Calculated properties

| Compound | System | Theory | Remark | Result |
|---|---|---|---|---|
| thermal ALD of RhAl on Al/Rh-terminated RhAl(110) using RhH(PF₃)₄, AlCl₃ and H₂ in sequence | doses: 10 Pa for 2 s then 100 Pa for 10 s then 100 Pa for 10 s, with 5 s purges | a mean-field microkinetic model on optB88-vdW//rev-vdW-DF2 (worse than guessing on published processes) | this model missed its lab check; growth from the precursor alone may be false; no growth of RhAl, with solid RhP2 favoured; that may be false, as this functional puts deposition too far uphill | net Al loading per cycle at T = 200 °C 0.00 atoms/nm²; net Rh loading per cycle at T = 200 °C 0.00 atoms/nm² |
| thermal ALD of NiAl on Al-terminated NiAl(100) from NiCp(NO), then Al(N(CH3)2)3, then H2 | doses: 10 Pa for 2 s then 100 Pa for 10 s then 100 Pa for 10 s, with 5 s purges | a mean-field microkinetic model on RPBE//rev-vdW-DF2 (worse than guessing on published processes) | this model missed its lab check; growth from the precursor alone may be false; the precursor already loosens a ligand as it lands; the model has no sink for the precursor's carbon, so any that stays limits growth; saturation is unsure, as dense layers rebuild the surface; no growth of NiAl, with solid C favoured; that may be false, as this functional puts deposition too far uphill | net Al loading per cycle at T = 300 °C 0.00 atoms/nm²; net Ni loading per cycle at T = 300 °C 0.0071 atoms/nm² |